{"formula": "TiTaWMo", "sg": "Pm", "xc": "GGA-PBEsol", "Poisson's ratio (Voigt–Reuss–Hill average)": 0.357, "polycrystalline longitudinal sound velocity [km s⁻¹]": 4.912, "transverse wave speed cT in a polycrystalline solid [km s⁻¹]": 2.318, "ΘD (elastic) [K]": 308.0}
{"formula": "ZnSnF6", "sg": "Fm-3m", "xc": "PBEsol+D3(BJ)-ATM", "Poisson's ratio (Voigt–Reuss–Hill average)": 0.335, "polycrystalline longitudinal sound velocity [km s⁻¹]": 5.824, "transverse wave speed cT in a polycrystalline solid [km s⁻¹]": 2.898, "ΘD (elastic) [K]": 386.7}
{"formula": "NbIrPb", "sg": "F-43m", "xc": "r²SCAN", "Poisson's ratio (Voigt–Reuss–Hill average)": 0.344, "polycrystalline longitudinal sound velocity [km s⁻¹]": 4.396, "transverse wave speed cT in a polycrystalline solid [km s⁻¹]": 2.145, "ΘD (elastic) [K]": 261.1}
{"formula": "CaLaIrZn", "sg": "Amm2", "xc": "GGA-PBEsol", "Poisson's ratio (Voigt–Reuss–Hill average)": 0.315, "polycrystalline longitudinal sound velocity [km s⁻¹]": 3.584, "transverse wave speed cT in a polycrystalline solid [km s⁻¹]": 1.862, "ΘD (elastic) [K]": 216.0}
{"formula": "MgTaF6", "sg": "Fm-3m", "xc": "GGA-PBEsol", "Poisson's ratio (Voigt–Reuss–Hill average)": 0.323, "polycrystalline longitudinal sound velocity [km s⁻¹]": 5.362, "transverse wave speed cT in a polycrystalline solid [km s⁻¹]": 2.739, "ΘD (elastic) [K]": 366.3}
{"formula": "Ta3Te", "sg": "Pm-3n", "xc": "DFT-LDA", "Poisson's ratio (Voigt–Reuss–Hill average)": 0.296, "polycrystalline longitudinal sound velocity [km s⁻¹]": 4.567, "transverse wave speed cT in a polycrystalline solid [km s⁻¹]": 2.457, "ΘD (elastic) [K]": 314.3}
{"formula": "HfTi2O", "sg": "Cmmm", "xc": "GGA-PBEsol", "Poisson's ratio (Voigt–Reuss–Hill average)": 0.243, "polycrystalline longitudinal sound velocity [km s⁻¹]": 5.892, "transverse wave speed cT in a polycrystalline solid [km s⁻¹]": 3.433, "ΘD (elastic) [K]": 468.6}
{"formula": "zinc-blende MgSe", "sg": "F-43m", "case": "0.5 GPa", "xc": "GGA-PBEsol", "Poisson's ratio (Voigt–Reuss–Hill average)": 0.366, "polycrystalline longitudinal sound velocity [km s⁻¹]": 4.593, "transverse wave speed cT in a polycrystalline solid [km s⁻¹]": 2.114, "ΘD (elastic) [K]": 239.7}